Calculated properties

bismuth protactinium sulfide (BiPa₂S₆) (P1̄, #2), (21̄0) facet | r2SCAN+rVV10 | specific surface energy: 0.6 J/m²
ZnGa₂S₄ (zinc thiogallate) (Imma, #74), (001) facet | r2SCAN | specific surface energy: 0.2 J/m²
strontium tantalum hydride (Sr₂Ta₄H₁₃) (F4̄3m, #216), (110) facet | r2SCAN | specific surface energy: 0.9 J/m²
Sr2Mn2ZnAs2O2 (I4/mmm), (105) surface | r2SCAN (remark: perhaps lowered by a distortion) | specific surface energy: 1.0 J/m²
Ti3BO (Cmcm), (010) surface | r2SCAN | specific surface energy: 2.1 J/m²
actinium cobalt nitride (Ac₂CoN₂) (I4/mmm, #139), (211) facet | PBEsol | specific surface energy: 1.0 J/m²
(011̄2) intermetallic Co₅Ni surface (P3̄m1, #164) | r2SCAN | specific surface energy: 2.5 J/m²
(311) intermetallic OsCu₂Zn₃ surface (Cmmm, #65) | r2SCAN | specific surface energy: 1.5 J/m²
gadolinium chromium nickel silicide (Gd₂CrNiSi₄) (Pmmn, #59), (101) facet | r2SCAN | specific surface energy: 1.6 J/m²
(201̄) Zr₂Mn₂YLi₃N₆ surface (Pc, #7) | r2SCAN (remark: may be polar) | specific surface energy: 1.1 J/m²
lead scandium osmium oxide (Pb₂ScOsO₆) (Ima2, #46), (001) facet | r2SCAN | specific surface energy: 0.6 J/m²
(101̄1) Cr₆Ti₃Zr₃Ge₅Si surface (P6̄2m, #189) | r2SCAN | specific surface energy: 1.9 J/m²
(110) intermetallic Ti₅Ni₈Ga₃ surface (Pm3̄m, #221), without spin polarization | PBEsol | specific surface energy: 1.8 J/m²
(101̄0) intermetallic LuScVFe₃ surface (P6₃mc, #186) | r2SCAN | specific surface energy: 1.9 J/m²
MnIrSi (Pnma), (100) surface | r2SCAN | specific surface energy: 1.9 J/m²
AgCuFeAlTe4 (Pmm2), (101) surface | r2SCAN+rVV10 (remark: may be polar) | specific surface energy: 0.5 J/m²
(001) Mn₅GeB₂ surface (I4/mcm, #140) | r2SCAN | specific surface energy: 1.6 J/m²
GeTe (germanium telluride) (Cmcm, #63), (061) facet | r2SCAN+rVV10 | specific surface energy: 0.3 J/m²
lithium lanthanum vanadium oxide (LiLaV₂O₆) (Cmmm, #65), (111) facet | r2SCAN (remark: perhaps lowered by a distortion) | specific surface energy: 1.0 J/m²
(112̄2) intermetallic YMgCu₄ surface (P6₃mc, #186) | r2SCAN | specific surface energy: 1.4 J/m²
(011̄2) VSiO₃ surface (R3̄, #148) | r2SCAN | specific surface energy: 1.5 J/m²
(112) Co₄Mn₂GeSi surface (P4/mmm, #123) | r2SCAN | specific surface energy: 2.2 J/m²
Ag(HF)(NO3) (P212121), (001) surface | r2SCAN | specific surface energy: 0.2 J/m²
(103) intermetallic Nb₂V₄InSn surface (P4/mmm, #123) | r2SCAN | specific surface energy: 2.1 J/m²